Formula & Space group & System & Method & Remark & Result & measured \\
\hline
wolframite-type ScTaO4 & P2/c & -4.5% biaxial strain in the (001) plane & r2SCAN meta-GGA & - & theoretical smallest direct gap 4.539 eV & - \\
BiF$_{3}$ & P6$_{3}$/mmc & - & DFT-LDA & doubtful: it includes the strain energy of another functional's geometry & ΔE relative to Pnma 20.68 meV atom⁻¹ & - \\
NiFe & P$\bar{6}$m2 & +3% shear strain between [1-100] and [0001] & optB88-vdW & - & magnetic moment per atom 1.55 Bohr magnetons per atom & unstrained Fe0.5Ni0.5 (alloy, Fm-3m): saturation moment per atom 1.56 μB (single crystal, 300 K, disordered, volume magnetization) \\
ordered Cd$_{0.5}$Zn$_{0.5}$O & P3m1 & - & DFT (PBE) & - & unit-cell edge length a 3.430 Å; c 5.678 Å; ρ 6.021 g/cm³; average nearest-neighbor distance 2.044 Å; smallest first-neighbour distance of cadmium 2.178 Å; distance from cadmium to the furthest atom in its first coordination sphere 2.222 Å & - \\
ordered ZnTe$_{0.25}$S$_{0.25}$Se$_{0.5}$ & Pm & - & Stillinger-Weber (force field) & - & volume per atom 23.6 Å³/atom & - \\
Sc2GaN3 & P-3m1 & on the lattice of Sc2AlN3 & DFT (PBEsol) & - & average nearest-neighbor distance 2.160 Å; average nearest-neighbor distance at the 6-coordinate Ga site 2.130 Å & - \\
ThNi$_{2}$P$_{2}$ & P4/nmm & +2.25% biaxial strain in the (100) plane, other dimensions held & SevenNet-l3i5 (machine-learned potential) & - & strain energy E$_{s}$ 17.01 meV atom⁻¹; average in-plane normal stress (+ tensile, − compressive) 7.549 GPa & - \\
Mg$_{3}$H$_{4}$Se$_{5}$ & P$\bar{3}$m1 & at 6 GPa & PBE+D3(BJ) & - & volume change -13.38 % & - \\
ordered Hg$_{0.5}$Zn$_{0.5}$Te & P$\bar{4}$m2 & -4.5% uniaxial strain along [001], other dimensions held & PET-OMat-S (machine-learned potential) & without LO-TO splitting & highest phonon wavenumber at q = 0 (without LO–TO splitting) 172 cm^-1 & - \\
spinel CoNi2S4 & Fd-3m & +2.4% biaxial strain in the (001) plane & PET-OMAD-S (machine-learned potential) & - & strain energy E$_{s}$ 13.79 meV atom⁻¹; average in-plane normal stress (+ tensile, − compressive) 5.633 GPa & - \\
NiSnNb$_{2}$O$_{8}$ & C2/m & +1% biaxial strain in the (001) plane & DFT (PBE) & doubtful & direction-averaged hole mass m$_{h}$ (harmonic mean) 7.274 mₑ & - \\
Mn$_{2}$NiCuSb$_{2}$ & R3m & - & DFT (PBEsol) & - & E$_{form}$ -0.01 eV/atom & - \\
YSc$_{2}$InN$_{4}$ & I$\bar{4}$m2 & +2.4% biaxial strain in the (110) plane & DFT (PBE) & - & volume per atom 13.2 Å³/atom & - \\
TiReS$_{4}$ & P$\bar{6}$m2 & at 6 GPa & DFT-LDA & - & electronic density of states near the Fermi level (within about 0.2 eV) 0.756 states/eV per atom & - \\
In$_{2}$CO & Fd$\bar{3}$m & - & PBEsol+D3(BJ) & doubtful: it includes the strain energy of another functional's geometry & E$_{form}$ 0.02 eV/atom & - \\
Cu$_{5}$Ge$_{2}$ & R$\bar{3}$m & -2.4% biaxial strain in the (0001) plane & PET-MAD-S 1.6 (machine-learned potential) & - & strain energy E$_{s}$ 12.78 meV atom⁻¹; average in-plane normal stress (+ tensile, − compressive) -6.584 GPa & - \\